Simulation summary

[r2SCAN+rVV10] Ga1 P1 S1 Si1 in #156: volume = 21.2 Å³ per atom
[DFT (LDA)] orthorhombic silicon diselenide, external pressure of 2 GPa: theoretical smallest direct gap = 1.627 eV
[r2SCAN+rVV10+SOC] Ag2SnGeCl6 in R3: formation energy = -0.88 eV per atom
[r2SCAN+rVV10] 3R-WS2 in R3m, at 2 GPa: theoretical smallest direct gap = 2.038 eV [lab value: WS2 (3R, R3m) at ambient pressure: smallest direct gap 2.06 eV (77 K, A exciton transition energy, exciton binding not added)]
[rVV10] Hf1 S8 Ti2 Zr1 in #156, uniaxial strain ∥ [11-20]: -3%, transverse dimensions constant: theoretical smallest direct gap = 0.361 eV
[DFT-HSE06] Mg1 O8 S2 Sr1 in #164: lowest optical phonon at the zone centre (negative if imaginary) = -46.36 cm⁻¹
[DFT-PBEsol] Ag1 As2 Au3 Ba4 P2 in #44 (remark: doubtful: it relaxed to a cell whose proportions differ from the given one's by over 8%): volume = 25.7 Å³ per atom
[DFT-r2SCAN] Cr3 Mn1 W2 in #38: lowest optical phonon at the zone centre (negative if imaginary) = 120.7 cm⁻¹